First-principles data

compound & space group & system & method & conduction band minimum below the vacuum level [eV] & experiment \\
\hline
InGaAsBi & R3m & (11-20) surface, 11.0 Å film & r2SCAN meta-GGA & 3.96 & - \\
cadmium tin phosphide CdSnP2 & #160 & (11-20) face, thickness t = 8.5 Å & DFT (PBE) & 4.58 & CdSnP2 (chalcopyrite, I-42d): electron affinity 4.41 eV \\
LiBaBi intermetallic & #187 & (11-20) face, thickness t = 12.1 Å & HSE06 hybrid DFT & 2.72 & - \\
magnesium cadmium zinc telluride MgCdZnTe3 & #186 & (10-10) face, thickness t = 3.9 Å & DFT (PBEsol) & 3.38 & - \\
3C-SiC & F-43m & (110) surface, 10.8 Å film, hydrogen-capped & HSE06@PBE & 2.94 & - \\
ordered Sn0.5Si0.5O2 (010) & #65 & thickness t = 12.9 Å & DFT-LDA & 6.10 & - \\
silver copper oxide AgCu3O2 & - & (0001) slab, slab thickness of about 12 Å, surface indexed in the ordered cell & DFT-LDA & 4.96 & - \\
indium nitride InN & - & (11-20) face, thickness t = 3.6 Å & HSEsol & 4.25 & InN (P63mc): electron affinity 5.8 eV (approximate) \\
alpha-quartz SiO2 (0001) & - & thickness t = 9.1 Å & PBE0@PBE & 3.74 & SiO2 (amorphous): electron affinity 0.9 eV (298 K) \\
yttrium scandium aluminum oxide Y2ScAlO6 & - & (11-20) slab, ~8 Å thick & optB88-vdW & 2.80 & - \\
yttrium scandium nitride YSc4N5 & #87 & (110) face, thickness t = 15.3 Å & DFT (PBEsol) & 3.65 & - \\
rock salt AgBr (001) & - & thickness t = 5.8 Å & r2SCAN meta-GGA & 4.20 & AgBr (Fm-3m): electron affinity 3.5 eV (approximate value) \\